Calculated properties

Within HSE12s, PuOI in P4/nmm, tetragonal is found to have a net magnetic moment μ of 1.67 μB/atom. a (100)-oriented Zr2PtGe surface in P2_1/m, monoclinic (10.2 Å thin film) was studied in DFT-r2SCAN, where its electronic density of states near the Fermi level (within about 0.2 eV) equals 0.630 states/eV per atom. Within DFT-PBEsol, Ba6O5F in C2/m, monoclinic is found to have a lowest zone-center optical phonon frequency (negative if imaginary) of 69.38 cm-1. Within DFT-PBEsol, Sn substituting for Ge in Pt2PdGe in Fmmm (1 in 8) is found to have a substitution energy E_sub of 0.02 eV. Within r²SCAN+SOC, Ga substituting for Pt in ZrPt2Ag in I4/mmm (1 in 16) is found to have an electronic density of states near the Fermi level (within about 0.4 eV) of 0.367 states/eV per atom. A neutral Cu-on-Ti antisite (Cu_Ti) (6-fold site) in Ti10CuSb5 in C2, monoclinic (32-atom supercell) was studied in DFT-PBEsol, where its electronic density of states near the Fermi level (within about 0.4 eV) equals 0.968 states/eV per atom. Cd3Hg2S2Te3 in Cm was studied in DFT-HSE06, where its calculated smallest valence-to-conduction band gap at the same k-point equals 0.610 eV. The neutral As vacancy (V_As) (next to 3 Al and 1 Ga) in ordered Ga0.25Al0.75P0.25As0.75 in P3m1, trigonal (relative to the pure elements, supercell of 32 atoms) was studied in DFT-r2SCAN, where its energy of formation equals 4.22 eV. Y on the Hf site (Y_Hf) in Hf2Cr3Si in P6_3/mmc, hexagonal (25% Y-doped) was studied in MN12-SX, where its electronic density of states near the Fermi level (within about 0.4 eV) equals 0.678 states/eV per atom. Within DFT-HSE06, K on the Sr site (K_Sr) in ordered Ba0.5Sr0.5Al2 in F-43m, cubic (1 in every 4 substituted) is found to have an electronic density of states near the Fermi level (within about 0.4 eV) of 0.451 states/eV per atom. Within DFT-PBEsol, Ag substituting for Pt in PtS in P42/mmc (1 in 16) is found to have a substitution energy E_sub of 1.18 eV. IrPt3Sb8 in R-3 was studied in DFT-PBEsol (remark: doubtful), where its electronic density of states near the Fermi level (within about 0.4 eV) equals 0.406 states/eV per atom. a (001)-oriented ordered Ga0.5Al0.5P surface in P2/m, monoclinic (19.4 Å thin film) was studied in r²SCAN+D3(BJ)-ATM, where its conduction band minimum below the vacuum level equals 3.99 eV. Within rigid-ion Morse (force field), Mg2Si3O8 in C2/m, monoclinic is found to have a cell volume per atom of 9.6 Å³/atom. a (001)-oriented V4AgTe8 surface in F-43m, cubic (16.3 Å thin film) was studied in DFT-r2SCAN, where its average nearest-neighbor distance equals 2.691 Å, its extent of the slab's atomic coordinates along the surface normal equals 14.66 Å and its minimum interatomic distance equals 2.578 Å. The (110) surface of MnFe2Ga in Fm-3m (7.9 Å film) was studied in DFT-r2SCAN (remark: not the ground state; doubtful: it includes the strain energy of another functional's geometry), where its surface energy equals 1.71 J m⁻². Y2CoSi2 in C2/m was studied in DFT-r2SCAN, where its minimum interatomic distance equals 2.332 Å. Within DFT-r2SCAN, Ta4Mo3 in R-3m is found to have a cell volume per atom of 16.9 Å³/atom. A freestanding sheet of Sb2S3 in P2_1/c, monoclinic (1 monolayer) was studied in rVV10 (remark: doubtful: it relaxed to a cell whose proportions differ from the given one's by over 8%), where its VBM depth below vacuum equals 5.53 eV. La on the vanadium site (La_V) (12-fold site) in V3B2 in P4/mbm, tetragonal (1 in every 18 substituted) was studied in MACE-MPA-0 (machine-learned potential), where its substitution energy E_sub equals 4.98 eV. Pb on the As site (Pb_As) in MnPd5As in P4/mmm, tetragonal (1 in every 4 substituted) was studied in DFT-r2SCAN, where its length of lattice vector a equals 3.984 Å, its unit-cell edge length c equals 7.058 Å, its average distance from the dopant site to its 8 nearest neighbors equals 2.640 Å and its relative variation of the volume per atom equals 2.789 %. Ti4CN3 in Cmmm, orthorhombic was studied in mBEEF, where its electronic density of states near the Fermi level (within about 0.4 eV) equals 0.356 states/eV per atom. Within DFT-PBEsol, a (101)-oriented Zr4AgZn surface in P4/mmm, tetragonal (9.4 Å thin film) is found to have an electronic density of states near the Fermi level (within about 0.2 eV) of 1.075 states/eV per atom. a (110)-oriented Hf4NbC2N3 surface in I4mm, tetragonal (4.5 Å thin film) was studied in DFT-PBEsol, where its WF equals 3.09 eV. Cu on the Fe site (Cu_Fe) in LaCrFeP2 in I-4m2, tetragonal (1 in every 5 substituted) was studied in PBEsol+DMFT, where its largest screened d-shell local moment in the paramagnetic phase equals 1.598 Bohr magnetons and its maximum instantaneous local moment of a d shell equals 2.497 Bohr magnetons. Within r²SCAN+D3(BJ)-ATM+SOC, a (010)-oriented Pd5Ag surface in Cmmm, orthorhombic (11.7 Å thin film) is found to have a WF of 5.05 eV. Within r²SCAN+SOC, a neutral Pd-on-Ge antisite (Pd_Ge) in BaPd2Ge in P6_3/mmc, hexagonal (32-atom supercell) is found to have an electronic density of states near the Fermi level (within about 0.4 eV) of 0.505 states/eV per atom. Within DFT-HSE06, AgAuGa2Se4 in I-4, tetragonal is found to have a calculated largest energy gap near the Fermi level of 0.891 eV and a calculated energy of the lowest unoccupied state relative to the highest occupied state of 0.891 eV. Within DFT-PBEsol, Br on the Te site (Br_Te) (site 1 of 2) in La8GeP3Te4 in R-3m, rhombohedral (1 in every 8 substituted) is found to have a substitution energy E_sub of -0.16 eV. La2Pd6Ga in C2/m, monoclinic was studied in DFT (LDA) (remark: doubtful: it includes the strain energy of another functional's geometry), where its formation enthalpy equals -0.77 eV/atom. Within DFT-r2SCAN, Ca2RuGa3 in P6_3/mmc, hexagonal is found to have a length of lattice vector a of 5.533 Å, a unit-cell edge length c of 8.667 Å, a calculated density of 5.643 g cm⁻³, an average nearest-neighbor distance of 2.794 Å and a minimum interatomic distance of 2.644 Å. Within DFT-PBEsol, a neutral Ge vacancy in La6SnGe in P4/mmm (32-atom cell, from the pure elements) is found to have an energy of formation of 3.25 eV.